At the r2SCAN+rVV10//rev-vdW-DF2 level, the reaction Ir(CH2CHCH2)2* + H* → Ir(CH2CHCH2)* + CH3CHCH2* on Ir(211) (remark: the same calculation in rev-vdW-DF2 missed its lab check) shows an E<sub>TS</sub> − E<sub>IS</sub>, with the reactants adsorbed separately as the initial state of 1.17 eV. According to optB88-vdW//rev-vdW-DF2, the elementary step MoO<sub>2</sub>Br<sub>2</sub>* + SiCl<sub>3</sub>* → MoO<sub>2</sub>Br* + SiBrCl<sub>3</sub>* on Si-terminated Mo<sub>3</sub>Si(110) (remark: the same calculation in rev-vdW-DF2 missed its lab check; the top lies below the separated reactants or products) has an E<sub>TS</sub> − E<sub>IS</sub>, with the reactants adsorbed separately as the initial state of 0.63 eV. At the r2SCAN+rVV10//rev-vdW-DF2 level, the reaction HF* + O* → OH* + F* on Al-terminated θ-CuAl2(001) (remark: the same calculation in rev-vdW-DF2 missed its lab check; a lower minimum lies just before the saddle) shows an E<sub>TS</sub> − E<sub>IS</sub>, with the reactants adsorbed separately as the initial state of 0.62 eV. At the RPBE//rev-vdW-DF2 level, the elementary step Al(CH<sub>3</sub>)<sub>2</sub>* + TaBr<sub>5</sub>* → Al(CH<sub>3</sub>)<sub>2</sub>Br* + TaBr<sub>4</sub>* on Al-terminated Al<sub>3</sub>Ta(110) (remark: a lower minimum lies just before the saddle) shows an E<sub>TS</sub> − E<sub>IS</sub>, with the reactants adsorbed separately as the initial state of 0.17 eV. At the rev-vdW-DF2 level, the reaction Al(CH3)3* + TiBr4* → Al(CH3)3Br* + TiBr3* on Al-terminated Al3Ti(110) (remark: this method missed its lab check; the program warned about an electronic state) shows an E<sub>TS</sub> − E<sub>IS</sub>, with the reactants adsorbed separately as the initial state of 1.16 eV. At the r2SCAN+rVV10//rev-vdW-DF2 level, the reaction Ru(dmbd)(CO)3* + O* → Ru(CH3C(CH)C(CH2)CH3)(CO)3* + OH* on Ru(0001) (dmbd: 2,3-dimethylbutadiene) (remark: the same calculation in rev-vdW-DF2 missed its lab check; a ligand is bound by another atom than usual) shows an E<sub>TS</sub> − E<sub>IS</sub>, with the reactants adsorbed separately as the initial state of 2.11 eV. At the r2SCAN+rVV10//rev-vdW-DF2 level, Mo(OH)N_ads + H_ads → MoN_ads + H<sub>2</sub>O_ads on Mo<sub>2</sub>N(001) (β phase, Mo/N-terminated) (remark: the same calculation in rev-vdW-DF2 missed its lab check; the program warned about an electronic state; the saddle is only one stage's, and another may be higher; DFT didn't follow the whole path) shows an E<sub>TS</sub> − E<sub>IS</sub>, with the reactants adsorbed separately as the initial state of 2.51 eV. According to r2SCAN+rVV10//rev-vdW-DF2, the surface step RuCl₄* + H* ⟶ RuCl₃* + HCl* on RuSi(110) with the CsCl structure and mixed Ru/Si termination (remark: the same calculation in rev-vdW-DF2 missed its lab check; only an estimate, as no saddle converged) has an E<sub>TS</sub> − E<sub>IS</sub>, with the reactants adsorbed separately as the initial state of 1.17 eV. According to RPBE//rev-vdW-DF2, the reaction of Ni(acac)2* with H* to form Ni(acac)* and Hacac* on the Ni(111) surface (Hacac: acetylacetone (enol), acac: acetylacetonate) (remark: close to its periodic image, so may depend on the cell's size; the saddle is only one stage's, and another may be higher; DFT didn't follow the whole path) has an E<sub>TS</sub> − E<sub>IS</sub>, with the reactants adsorbed separately as the initial state of 0.56 eV. According to r2SCAN+rVV10//rev-vdW-DF2, the step in which adsorbed CH<sub>3</sub>CH<sub>2</sub>OH and adsorbed F react to give adsorbed CH<sub>3</sub>CH<sub>2</sub>O and adsorbed HF on Rh(111) (remark: the same calculation in rev-vdW-DF2 missed its lab check; a lower minimum lies just before the saddle; the slab's lower magnetic state isn't used) has an E<sub>TS</sub> − E<sub>IS</sub>, with the reactants adsorbed separately as the initial state of 0.18 eV. At the optB88-vdW//rev-vdW-DF2 level, the surface step CuH* + H* → Cu* + H<sub>2</sub>* on a Cu(111) surface (remark: the same calculation in rev-vdW-DF2 missed its lab check) shows an E<sub>TS</sub> − E<sub>IS</sub>, with the reactants adsorbed separately as the initial state of 0.71 eV. At the RPBE//rev-vdW-DF2 level, the step in which adsorbed CH<sub>2</sub>C(C)O and adsorbed O react to give adsorbed CHC(C)O and adsorbed OH on Mo(321) shows an E<sub>TS</sub> − E<sub>IS</sub>, with the reactants adsorbed separately as the initial state of 1.46 eV.